Task: estimate the RPBE//rev-vdW-DF2 result for O<sub>2</sub> on Ru(10-15) with 8.9 preadsorbed O atoms per nm² (surface cell area 1.35 nm²) (remark: the same calculation in rev-vdW-DF2 missed its lab check on clean surfaces; the layer rearranges into a higher form than its reference, and a lower one may exist; an adsorbed state may be short-lived; it may split as it lands; the search may have missed a lower arrangement of the layer).
Answer: change in adsorption energy from the clean surface (positive if weaker) 1.53 eV